Within OFR2, Zr4Ag [C2/m] is found to have a density of states within about 0.2 eV of the Fermi level of 1.110 states/eV per atom.
Within DFT-LDA, rock-salt gallium(II) telluride [Fm-3m] (under 4 GPa pressure) is found to have a density of states within about 0.2 eV of the Fermi level of 0.345 states/eV per atom and a mean Fermi velocity of 12.96 10⁵ m/s.